DFT results

1. a single Rh adatom on Rh(111) with Ta in a quarter of its top layer: DFT (PBEsol) (remark: the added element's arrangement is assumed) distance to the nearest Rh atom (at the easiest hop's saddle) 2.41 Å, height above the clean surface's outermost atom (at the easiest hop's saddle) 1.93 Å, Bader charge (at the easiest hop's saddle) -0.11 e, magnitude of its Hirshfeld spin moment (at the easiest hop's saddle) 0.00 μB